DFT results

| crystal | system | theory | remark | min E_seg vs. substitutional solute in bulk Mo (E_seg < 0: segregation favored) [eV] |
|---|---|---|---|---|
| magnesium at the Σ11 (332)[1-10] symmetric tilt boundary of body-centered cubic Mo | one solute atom per 0.93 nm² | DFT (PBEsol) | the same calculation in r2SCAN missed its lab check | -0.26 |